Simulation summary

bismuth selenite (P21/c, monoclinic), at 300 K; r2SCAN; lattice thermal conductivity κL in the a direction 0.82 W/(m K); LTC along the b-axis 1.1 W/(m K); κL along c 0.96 W/(m K)
Fe(TeO3)F (P21/c), at 300 K; r2SCAN+U; κL 4.9 W/(m K); isotopically pure lattice thermal conductivity 4.9 W/(m K); phonon thermal conductivity κph in grains of size 100 nm 3.2 W/(m K); lattice thermal diffusivity 2.0 mm²/s; volumetric specific heat at constant volume 2.43 MJ/(m³ K); heat-capacity-weighted mean anharmonic linewidth relative to frequency (%) 1.8
21R-silicon carbide, at 600 K; r2SCAN; lattice thermal conductivity κL in the a direction 150 W/(m K); LTC along the b-axis 150 W/(m K); κL along c 100 W/(m K)
CaBi2MnO6 (R3, rhombohedral), at 300 K; r2SCAN+U; lattice thermal conductivity κL in the a direction 1.8 W/(m K); LTC along the b-axis 1.8 W/(m K); κL along c 1.6 W/(m K)
Cu2B2SeS3 (C2, monoclinic), at 300 K; r2SCAN; κL 9.0 W/(m K); isotopically pure lattice thermal conductivity 9.2 W/(m K); phonon thermal conductivity κph in grains of size 100 nm 3.7 W/(m K); lattice thermal diffusivity 4.0 mm²/s; volumetric specific heat at constant volume 2.26 MJ/(m³ K); heat-capacity-weighted mean anharmonic linewidth relative to frequency (%) 1.7
AgZnPS4 (I-4, tetragonal), at 300 K; r2SCAN; κL 1.8 W/(m K); isotopically pure lattice thermal conductivity 1.8 W/(m K); phonon thermal conductivity κph in grains of size 100 nm 1.1 W/(m K); lattice thermal diffusivity 1.1 mm²/s; volumetric specific heat at constant volume 1.62 MJ/(m³ K); heat-capacity-weighted mean anharmonic linewidth relative to frequency (%) 3.2
potassium tetrabromoaluminate (Pnna, orthorhombic), at 300 K; r2SCAN+rVV10; lattice thermal conductivity κL in the a direction 0.40 W/(m K); LTC along the b-axis 0.41 W/(m K); κL along c 0.28 W/(m K)
MgMnVF6 (P42nm, tetragonal), at 300 K; r2SCAN+U; lattice thermal conductivity κL in the a direction 7.3 W/(m K); LTC along the b-axis 7.3 W/(m K); κL along c 8.9 W/(m K)
ZnZrNb2O8 (P2), at 300 K; r2SCAN; lattice thermal conductivity κL in the a direction 3.4 W/(m K); LTC along the b-axis 2.1 W/(m K); κL along c 4.4 W/(m K)
Cu6TiMoSe8 (P-42m), at 600 K; r2SCAN; lattice thermal conductivity κL in the a direction 2.4 W/(m K); LTC along the b-axis 2.4 W/(m K); κL along c 2.5 W/(m K)
Ba3MgIr2O9 (P-3m1), at 300 K; r2SCAN (remark: metallic, and in good metals electrons carry most of the heat; the lattice part leaves out scattering by electrons, so may be too high); κL 6.3 W/(m K); isotopically pure lattice thermal conductivity 6.3 W/(m K); phonon thermal conductivity κph in grains of size 100 nm 4.2 W/(m K); lattice thermal diffusivity 2.4 mm²/s; volumetric specific heat at constant volume 2.59 MJ/(m³ K); heat-capacity-weighted mean anharmonic linewidth relative to frequency (%) 2.1
V4Co5As5 (I-4), at 600 K; r2SCAN; κL 8.6 W/(m K); isotopically pure lattice thermal conductivity 8.6 W/(m K); phonon thermal conductivity κph in grains of size 100 nm 5.7 W/(m K); lattice thermal diffusivity 3.1 mm²/s; volumetric specific heat at constant volume 2.81 MJ/(m³ K); heat-capacity-weighted mean anharmonic linewidth relative to frequency (%) 0.77
MgNiF4 (I41md), at 300 K; r2SCAN+U; κL 14 W/(m K); isotopically pure lattice thermal conductivity 14 W/(m K); phonon thermal conductivity κph in grains of size 100 nm 10 W/(m K); lattice thermal diffusivity 4.5 mm²/s; volumetric specific heat at constant volume 3.09 MJ/(m³ K); heat-capacity-weighted mean anharmonic linewidth relative to frequency (%) 1.3
SbAs2P (Pm), at 600 K; r2SCAN+rVV10 (remark: metallic, and in good metals electrons carry most of the heat; the lattice part leaves out scattering by electrons, so may be too high); lattice thermal conductivity κL in the a direction 0.98 W/(m K); LTC along the b-axis 6.1 W/(m K); κL along c 1.8 W/(m K)
Sr2TaN3 (C2/c, monoclinic), at 600 K; r2SCAN; κL 1.3 W/(m K); isotopically pure lattice thermal conductivity 1.3 W/(m K); phonon thermal conductivity κph in grains of size 100 nm 1.2 W/(m K); lattice thermal diffusivity 0.62 mm²/s; volumetric specific heat at constant volume 2.18 MJ/(m³ K); heat-capacity-weighted mean anharmonic linewidth relative to frequency (%) 5.9
UP2S7 (Fddd, orthorhombic), at 300 K; r2SCAN+rVV10; κL 1.5 W/(m K); isotopically pure lattice thermal conductivity 1.5 W/(m K); phonon thermal conductivity κph in grains of size 100 nm 0.87 W/(m K); lattice thermal diffusivity 1.1 mm²/s; volumetric specific heat at constant volume 1.37 MJ/(m³ K); heat-capacity-weighted mean anharmonic linewidth relative to frequency (%) 1.5
CuMn2InSe4 (I-42m, tetragonal), at 300 K; r2SCAN+rVV10; lattice thermal conductivity κL in the a direction 5.3 W/(m K); LTC along the b-axis 5.3 W/(m K); κL along c 5.3 W/(m K)
CaLa2Se4 (P2/m, monoclinic), at 300 K; r2SCAN+rVV10; lattice thermal conductivity κL in the a direction 3.0 W/(m K); LTC along the b-axis 3.9 W/(m K); κL along c 2.2 W/(m K)
half-Heusler TiPdSn, at 300 K; r2SCAN; κL 15 W/(m K); isotopically pure lattice thermal conductivity 15 W/(m K); phonon thermal conductivity κph in grains of size 100 nm 7.0 W/(m K); lattice thermal diffusivity 7.3 mm²/s; volumetric specific heat at constant volume 1.99 MJ/(m³ K); heat-capacity-weighted mean anharmonic linewidth relative to frequency (%) 0.57
Mn3B7O13F (R3c, rhombohedral), at 300 K; r2SCAN+U; lattice thermal conductivity κL in the a direction 8.6 W/(m K); LTC along the b-axis 8.6 W/(m K); κL along c 11 W/(m K)
GdOF (R-3m), at 600 K; r2SCAN; κL 3.4 W/(m K); isotopically pure lattice thermal conductivity 3.4 W/(m K); phonon thermal conductivity κph in grains of size 100 nm 2.8 W/(m K); lattice thermal diffusivity 1.2 mm²/s; volumetric specific heat at constant volume 2.87 MJ/(m³ K); heat-capacity-weighted mean anharmonic linewidth relative to frequency (%) 5.7
SrCaCoN2 (C2/m, monoclinic), at 300 K; r2SCAN; lattice thermal conductivity κL in the a direction 5.0 W/(m K); LTC along the b-axis 7.1 W/(m K); κL along c 5.5 W/(m K)
delafossite SmCuO2, at 600 K; r2SCAN; κL 4.8 W/(m K); isotopically pure lattice thermal conductivity 4.9 W/(m K); phonon thermal conductivity κph in grains of size 100 nm 3.2 W/(m K); lattice thermal diffusivity 2.0 mm²/s; volumetric specific heat at constant volume 2.38 MJ/(m³ K); heat-capacity-weighted mean anharmonic linewidth relative to frequency (%) 7.1
CuNi2IrO6 (R3), at 600 K; r2SCAN+U (remark: metallic, and in good metals electrons carry most of the heat; the lattice part leaves out scattering by electrons, so may be too high); κL 4.2 W/(m K); isotopically pure lattice thermal conductivity 4.2 W/(m K); phonon thermal conductivity κph in grains of size 100 nm 3.2 W/(m K); lattice thermal diffusivity 1.1 mm²/s; volumetric specific heat at constant volume 3.86 MJ/(m³ K); heat-capacity-weighted mean anharmonic linewidth relative to frequency (%) 3.6
Nd2CoPtO6 (P21/c), at 300 K; r2SCAN+U; lattice thermal conductivity κL in the a direction 5.5 W/(m K); LTC along the b-axis 5.1 W/(m K); κL along c 6.2 W/(m K)
BaSbO2Cl (Cmcm), at 300 K; r2SCAN; κL 4.1 W/(m K); isotopically pure lattice thermal conductivity 4.1 W/(m K); phonon thermal conductivity κph in grains of size 100 nm 3.1 W/(m K); lattice thermal diffusivity 2.4 mm²/s; volumetric specific heat at constant volume 1.71 MJ/(m³ K); heat-capacity-weighted mean anharmonic linewidth relative to frequency (%) 2.4
MgTe6O13 (R-3, rhombohedral), at 600 K; r2SCAN; κL 1.2 W/(m K); isotopically pure lattice thermal conductivity 1.2 W/(m K); phonon thermal conductivity κph in grains of size 100 nm 1.1 W/(m K); lattice thermal diffusivity 0.43 mm²/s; volumetric specific heat at constant volume 2.68 MJ/(m³ K); heat-capacity-weighted mean anharmonic linewidth relative to frequency (%) 7.6
MgZrN2 (Pnma, orthorhombic), at 300 K; r2SCAN; κL 22 W/(m K); isotopically pure lattice thermal conductivity 23 W/(m K); phonon thermal conductivity κph in grains of size 100 nm 10 W/(m K); lattice thermal diffusivity 9.4 mm²/s; volumetric specific heat at constant volume 2.32 MJ/(m³ K); heat-capacity-weighted mean anharmonic linewidth relative to frequency (%) 1.1
La5Mo2O12 (P1, triclinic), at 300 K; r2SCAN+U; lattice thermal conductivity κL in the a direction 3.9 W/(m K); LTC along the b-axis 4.6 W/(m K); κL along c 4.0 W/(m K)
BaB2S6 (Cmce, orthorhombic), at 600 K; r2SCAN; lattice thermal conductivity κL in the a direction 1.4 W/(m K); LTC along the b-axis 1.2 W/(m K); κL along c 0.41 W/(m K)
CaBi(BO3)2 (R-3), at 600 K; r2SCAN; κL 2.0 W/(m K); isotopically pure lattice thermal conductivity 2.0 W/(m K); phonon thermal conductivity κph in grains of size 100 nm 1.7 W/(m K); lattice thermal diffusivity 0.67 mm²/s; volumetric specific heat at constant volume 2.95 MJ/(m³ K); heat-capacity-weighted mean anharmonic linewidth relative to frequency (%) 5.1
RbBa4Sb3O (I4/mcm, tetragonal), at 600 K; r2SCAN+rVV10; lattice thermal conductivity κL in the a direction 0.55 W/(m K); LTC along the b-axis 0.55 W/(m K); κL along c 0.67 W/(m K)